Computed values

| Compound | Symmetry | Case | Method | Remark | Result |
|---|---|---|---|---|---|
| low-cristobalite SiO2(101) with single (non-geminal) silanols at an areal density of 4.9 nm⁻² | - | ordered monolayer of the silanetriol C4H12O3Si (O-H* + R-Si(OH)3 → O-Si(OH)2R* + H2O, R = butyl), packing density 2.45 molecules/nm², 1 per supercell | optB88-vdW on rev-vdW-DF2 geometries | not checked against measurements; the silanes aren't cross-linked | energy change per molecule on reaction of the gas with the uncoated surface (negative if energy is released) -1.30 eV |
| gas-phase reaction SiH3(NEt2) + HF → SiH2F(NEt2) + H2 | - | - | transition-state theory on ωB97M(2)//PBE0-D3(BJ) | not checked against measurements; the barrier from the reactants' complex may be much higher | base-10 logarithm of the per-molecule reaction rate in s⁻¹ at 200 °C and p(co-reactant) = 100 Pa -9.1; base-10 logarithm of the per-molecule reaction rate in s⁻¹ at 300 °C and p(co-reactant) = 100 Pa -7.1; base-10 logarithm of the per-molecule reaction rate in s⁻¹ at 400 °C and p(co-reactant) = 100 Pa -5.7 |
| Pd2Si | P-62m, #189 | Si self-interstitial | RPBE + transition-state theory with r²SCAN vibrations | the same calculation in r2SCAN missed its lab check on diffusion in compounds; the vibrations may not be converged with the k-points; a lower path may exist; the crystal distorts easily, so it may depend on the cell; may be far off, as the crystal is nearly unstable; an unusually large prefactor, for which the harmonic approximation is untested | base-10 logarithm of the point-defect diffusivity (cm²/s) at 300 °C for migration within the basal plane -22.3 |
| amorphous multicomponent oxide with In, Ga and Zn cations in a mole ratio of 1:1:2 | - | O atom (neighbours Ga at 1.81 Å (which has 4 O), Zn at 1.93 Å (5 O), Zn at 2.00 Å (4 O)), defect-free, melt-quenched sample 3, broadened by 1 eV, energy scale aligned to the experimental peak of ZnO | r²SCAN with half a core hole | such values missed their lab check; a learned potential made the glass | O K-edge absorption threshold (taken at a cross-section of 0.25 Mb) 532.26 eV; O K-edge XAS centroid (528–548 eV) 538.70 eV; oxygen K-edge absorption peak energy (1st of 2 peaks) 536.5 eV; E_peak (O K-edge XAS, 2nd of 2 peaks) 541.0 eV |
| non-crystalline InGaZnO4 formed by cooling at 3 kelvin per picosecond | - | O atom (bonded to 1 In, 2 Ga and 1 Zn; 2.83 Å from the defect) at an O vacancy (charge +2; the missing O was bonded to 1 In, 1 Ga and 2 Zn; nearest metals Zn at 2.2 Å, In at 2.5 Å, Ga at 2.7 Å, Zn at 3.0 Å and In at 3.5 Å) | LAK on r²SCAN geometries | such values missed their lab check; a learned potential made the glass; includes a lasting rearrangement of the glass | electric quadrupole coupling constant C_Q of the O-17 nucleus 2.95 MHz |
| bare Ru(0001) | - | TiCl4 adsorbed on a full inhibitor layer of butanethiol (bound by BuSH → C4H9S* + ½ H2; 5.7 per nm²), 1.57 nm² cell, gas at 10 Pa | transition-state theory on r²SCAN+rVV10 | not checked against measurements; with estimated vibrations | log10 θeq of the intact molecule at 250 °C, neglecting reactions -6.7 |
| wurtzite AlN | P63mc | Zn on Al's site, in its lowest form at each charge | HSE06 | not checked against measurements | P_min (q = +1, EF at VBM), lowest principal value of the elastic dipole tensor Pij (P > 0 for expansion) 0.8 eV; median eigenvalue of Pij for q = +1 and EF = Ev (positive = lattice expansion) 6.6 eV; highest principal component of the elastic dipole tensor, P_max (charge state +1, Fermi level at the valence band maximum, positive for expansion of the host) 10.1 eV |
| activated complex through which MoOCl4 and AlH3 exchange ligands in the gas phase to form MoH(O)Cl3 and AlH2Cl | - | reaction step 2 of 2 on the singlet potential energy surface | ωB97X-V | - | imaginary-mode wavenumber (magnitude) 114 1/cm; d(Mo–Al) of the additional bond between the reactants 3.24 angstrom; Mayer bond order for the additional inter-reactant Mo-Al bond 0.18; sum of Hirshfeld atomic charges Σq over the fragment from reactant 1 -0.05 e |
| W2OsB2 | Pnnm | r2SCAN structure, axes c < a < b | r²SCAN + spin-orbit coupling + Boltzmann transport with a constant mean free path | the same calculation in r2SCAN missed its lab check; the mean Hall coefficient's sign depends on the scattering that is assumed | low-field Hall coefficient R0 for H ∥ a at T = 295 K -0.229 ×10⁻¹⁰ m³/C; low-field ordinary Hall constant at 295 K for a field applied along the b direction (positive if hole-like) 0.887 ×10⁻¹⁰ m³/C; weak-field ordinary Hall constant at 295 K for a c-axis field (positive if hole-like) 0.728 ×10⁻¹⁰ m³/C; directional mean of the ordinary Hall coefficient for ωcτ ≪ 1 at 295 K (RH < 0 for electrons) 0.462 ×10⁻¹⁰ m³/C |
| amorphous Al2O3 with 7.2 OH per nm² | - | reaction O-[C3H9Si]* + Mo(NMe2)4 → O-Mo(NMe2)3* + [C3H9Si]NMe2 (Mo(NMe2)4 = tetrakis(dimethylamido)molybdenum) at a full inhibitor layer of (dimethylamino)trimethylsilane (bound by SiMe3(NMe2) + H* → SiC3H9* + C2H7N; 2.7 per nm²), less one molecule per cell,, 1.11 nm² cell | optB88-vdW//r²SCAN+rVV10 | not checked against measurements; one patch of a glass that a learned potential made; the separated products may be too high; the slab has a lower form | ΔE_rxn (separated reactants → separated products) 0.08 eV |
| Ni adlayer on the mixed Al/Ni-terminated NiAl(110) surface | - | supercell area of 0.94 nm² | RPBE//rev-vdW-DF2 | not checked against measurements; lies above a mixture of thinner and denser layers in rev-vdW-DF2; the program warned about an electronic state | adlayer formation energy per adsorbate at 10.7/nm², with bulk Ni as the reference state 0.32 eV; adlayer formation energy per adsorbate at 14.9/nm², with bulk Ni as the reference state 0.19 eV |
| Mo(111) with adsorbed HF | - | - | r²SCAN+rVV10//rev-vdW-DF2 | the same calculation in rev-vdW-DF2 missed its lab check | adsorption energy E_ads (negative = bound) -0.64 eV |
| cleavage of hydrogen from surface-bound CHOH, with HCO and H both staying adsorbed, on NbSi2(10-12) terminated by silicon | - | - | harmonic transition-state theory on RPBE//rev-vdW-DF2 | the surface itself rearranges | log₁₀ of the forward rate constant kf (s⁻¹) at 200 °C 9.3; log₁₀ of the forward rate constant kf (s⁻¹) at 300 °C 10.0; log₁₀ of the forward rate constant kf (s⁻¹) at 400 °C 10.5; base-10 logarithm of the per-site reverse rate constant in s⁻¹ at 300 °C and unit coverages 3.7 |
| the gas-phase reaction SnH2(PMe3) → SnH2 + PMe3 | - | - | ωB97M-V//PBE0-D3(BJ) | not checked against measurements | BDE_298 110.7 kJ mol⁻¹; ΔrG (298 K, 1 bar) 70 kJ mol⁻¹; ΔrG (500 K, 1 bar) 42 kJ mol⁻¹; ΔrG (700 K, 1 bar) 14 kJ mol⁻¹ |
| the gas-phase dissociation BMe2(OAc)⁻ → BMe2 + OAc⁻ | - | - | ωB97M-V//ωB97X-D3(BJ) | not checked against measurements; the ion is at best metastable; a dipole-bound anion wouldn't show in this basis | fragmentation energy at 0 K 2.24 eV |
| one added water molecule (whole or as two hydroxyls) in amorphous Ga-Zn oxide (Ga:Zn = 5:1) | - | at a site beside a void where it rests at charge 0 as two hydroxyls, with O bonded to Ga at 1.90 Å, Ga at 1.93 Å, Zn at 2.18 Å, and O bonded to Ga at 1.89 Å, Fermi level at the conduction band minimum, against water vapour | HISS | a learned potential made the glass; not checked against measurements, and a related check on crystals missed; without dispersion; one site in one model; includes a lasting rearrangement of the glass | defect formation energy, q = 0 -0.85 eV |